With detailed balance with unit sticking on r²SCAN+rVV10//rev-vdW-DF2, we obtain for Al(N(CH₃)₂)2I/Al-terminated D0₂₃-ZrAl₃(110) (remark: the same calculation in rev-vdW-DF2 missed its lab check on binding energies; some starts fell apart, so it may be short-lived) a log10 of the rate constant for desorption in s⁻¹ at 200 °C of -13.7, a log10 of the rate constant for desorption in s⁻¹ at 300 °C of -7.9 and a log10 of the rate constant for desorption in s⁻¹ at 400 °C of -3.8.